DFT results

With r²SCAN+rVV10, we obtain for the reaction Si-O-H* + LaCp3 → Si-O-La(C5H5)2* + CpH (next cycle's ligand exchange; following O-H* + SiCl4 → O-SiCl3* + HCl and then O-SiCl3* + H2O → O-SiCl2(OH)* + HCl and then O-SiCl2(OH)* + H2O → O-SiCl(OH)2* + HCl and then O-SiCl(OH)2* + H2O → O-Si(OH)3* + HCl; the grafted Si is bonded to one O of the surface) on hydroxylated α-cristobalite SiO₂(101) (single silanols, 4.9 OH/nm²) (1.63 nm² supercell) a highest occupied level of the slab (after the step, with any gaseous product gone, relative to vacuum) of -5.44 eV, a lowest unoccupied level of the slab (after the step, with any gaseous product gone, relative to vacuum) of -1.54 eV and a change in the cell's outward dipole (after the step, with any gaseous product gone, from the surface before the step) of 0.80 e Å.
With HSE06 on r²SCAN geometries, we obtain for Se-doped 4H-SiC (P6₃mc, 1.3×10²¹ cm⁻³, 2.78% of Si sites substituted) (neutral dopant in a periodic supercell, quasi-cubic site with 4 C neighbors, undoped r2SCAN lattice parameters, 3m site symmetry, without SOC) (remark: not checked against measurements; another form is close in energy, and other methods may prefer it) a shift on doping of the lowest level into which the conduction band edge splits of -0.214 eV, a spectral weight of the lowest level into which the conduction band edge splits of 71 %, a shift on doping of the second-lowest level into which the conduction band edge splits of 0.328 eV and a spectral weight of the second-lowest level into which the conduction band edge splits of 17 %.